First-principles data

crystal, symmetry, system, functional, remark, principal ⁶⁹Ga hyperfine value (smallest in size) [MHz], principal ⁶⁹Ga hyperfine value (middle in size) [MHz], principal ⁶⁹Ga hyperfine value (largest in size) [MHz]
beta-Ga2O3, C2/m, "C on O's site next to Zn on Ga's site, charge 0, spin 1/2, on the Ga site with 4 O at a mean 1.84 Å and the O site with 3 Ga at a mean 1.87 Å, about C1 symmetry, nucleus: Ga with 4 O at 1.80 to 2.00 Å, 2.8 Å from the atom with the most spin", HSE, the isotropic part lacks core polarization, 73.2, 74.2, 91.9
wurtzite gallium nitride, -, "P–Be defect pair (P_N–Be_i), charge +1, spin 1/2, about Cs symmetry, nucleus: Ga with 4 N at 1.93 to 1.94 Å, 4.57 Å from the atom with the most spin", HSE, this charge is never the stable one; the isotropic part lacks core polarization, 48.1, 48.4, 55.5